Computed values

Task: estimate the r2SCAN result for rhombohedral Sr₂ZnNbO₆ [R-3].
Answer: volume per atom 12.6 Å3/atom

Q: What does r2SCAN give for BiZrSbO6 [P-31c]?
A: The volume per atom is 13.9 Å3/atom.

Task: estimate the r2SCAN result for monoclinic AgAuSe₂ [C2/m].
Answer: volume per atom 23.2 Å3/atom

Task: estimate the r2SCAN+rVV10 result for monoclinic CsAgLaBr₆ [C2].
Answer: volume per atom 39.7 Å3/atom

Q: What does r2SCAN+rVV10 give for Tl3Mn2HfTe6 [C2/m]?
A: The volume per atom is 29.7 Å3/atom.

Q: What does r2SCAN+rVV10 give for C14H14MnN10 [P-1]?
A: The volume per atom is 9.7 Å3/atom.

Task: estimate the r2SCAN result for monoclinic TmO(OH).
Answer: volume per atom 10.4 Å3/atom

Q: What does r2SCAN+rVV10 give for hexagonal Rb₆ScSe₄ [P6₃mc]?
A: The volume per atom is 38.3 Å3/atom.